crystal, space group, functional, remark, magnetic moment per atom [Bohr magnetons per atom]
magnesium chloroaluminate (MgAl2Cl8), C2/c, r2SCAN+rVV10, -, 0.00
CeIBr2, Cmcm, r2SCAN+U, the magnetic order is undecided, 0.25
Ti3SbN, Cmcm, DFT (r2SCAN), -, 0.00
FePt2Al3, P-3m1, DFT (r2SCAN), -, 0.00